At the phonons alone in r2SCAN, at 300 K level, Hf2O (P-3m1, trigonal) shows a mean free path of electrons at 300 K in r2SCAN of 8.5 nm. At the PBEsol level, ZnGa3Al3 (R3, rhombohedral) shows an energy of formation of 0.03 eV per atom. According to r2SCAN, the Co7Ni8Ga (210) surface (Cmmm, orthorhombic) has a surface energy of 2.21 J/m². At the HSE06 level, MoTeSe (P63mc, hexagonal) shows a calculated band gap of 1.10 eV. According to r2SCAN+U, LaGdCuTiO6 (P21/m, monoclinic) has a shear modulus of 72 GPa and a Young's modulus of 187 GPa. At the r2SCAN+rVV10 level, Sc15Os5C19 (P2/m) shows a shear modulus of 123 GPa and a Young's modulus of 305 GPa. According to Boltzmann equation in PET-MAD, on a structure that the potential relaxed and DFT didn't, NaInO2 (R-3m, rhombohedral) (temperature: 300) has a share of the lattice thermal conductivity that is tunnelling between modes at 300 K by the Boltzmann equation in a learned potential of 1.86 %, a share of the heat-carrying phonons' scattering that is by four-phonon collisions at 300 K by the Boltzmann equation in a learned potential of 8.2 %, a free path beyond which half of the heat is carried at 300 K by the Boltzmann equation in a learned potential of 27.5 nm, a lattice thermal conductivity along a at 300 K by the Boltzmann equation in a learned potential of 13.61 W/(m K), a lattice thermal conductivity along b at 300 K by the Boltzmann equation in a learned potential of 13.61 W/(m K) and a lattice thermal conductivity along c at 300 K by the Boltzmann equation in a learned potential of 5.52 W/(m K). According to r2SCAN+rVV10, Tl2SnSb3O12 (P312, trigonal) has a volume of 13.2 Å³ per atom. According to r2SCAN+U, Rh11VO18 (P-3) has a largest atomic moment of 1.46 μB, a magnetisation of 0.00 T and a lead of parallel spins over the best other order of -10 meV per magnetic atom. At the r2SCAN level, MgTi2N3 (Immm, orthorhombic) shows a mean ε2 of the transitions between bands from 800 to 2500 nm of 4.0, a mean absorption of a small sphere in water from 700 to 1350 nm of 18.8 μm² per μm³ and a mean absorption of a small sphere in water from 400 to 700 nm of 10.3 μm² per μm³. At the r2SCAN level, Ir2InSb (P-6m2) shows a net moment of 0.00 μB per atom. According to r2SCAN, the Zr9S (001) surface (Fddd, orthorhombic) has a surface energy of 1.45 J/m².